Al3 Mg9 Na1 (C2/m, no. 12) by r2SCAN -> ΔH$_{f}$ 0.03 eV per atom
Al5 Ta1 (P6$_{3}$22, no. 182) by rev-vdW-DF2 -> ΔH$_{f}$ -0.16 eV per atom
Ag2 Ga1 In1 O4 (P$\bar{3}$m1, no. 164) by r2SCANh -> ΔH$_{f}$ -1.29 eV per atom
La4 Sb2 Te1 (I$\bar{4}$2d, no. 122) by r2SCAN+rVV10 -> ΔH$_{f}$ -1.42 eV per atom